Sr3AsSb in Pmmn was studied in PBEsol+D3, where its bulk elastic modulus equals 38 GPa.
AlTe in Fm-3m was studied in vdW-DF-cx, where its bulk elastic modulus equals 55 GPa.
Within PBEsol, Fe3Ni5 in Cmmm is found to have a bulk elastic modulus of 222 GPa.
Within PET-OMat-S (machine-learned potential), MnAg6Pt2 in Immm is found to have a bulk elastic modulus of 115 GPa.